DFT results

compound; space group; case; theory; remark; result
orthorhombic Ba₄AgAuO₆; Cmcm; Vac(Ag); r²SCAN with HSE06 band edges; further charges may be stable; emission FWHM at 300 K for electron capture in charge state 0 0.46 eV
monoclinic CaAl₂SiO₆; Cc; P(Si), at the chemical potential limit most favorable to the defect; r²SCAN with HSE06 band edges; -; "defect formation energy ΔH_D,q (q = +1, E_F = E_V) -2.33 eV; defect formation energy ΔH_D,q (q = 0, E_F = E_V) 3.22 eV; defect formation energy ΔH_D,q (q = -1, E_F = E_V) 7.08 eV"